Computed values

MnCa₄N₄ (space group P1̄)
functional: r²SCAN shifted to the HSE06 gap
long-wavelength refractive index: 2.65
clamped-ion dielectric permittivity ε(∞): 7.02
refractive index n (λ = 589 nm): 3.01
optical birefringence (λ → ∞): 0.272
birefringence Δn at 589 nm: 0.672
threshold energy for direct absorption of 1 per micrometer: 1.43 eV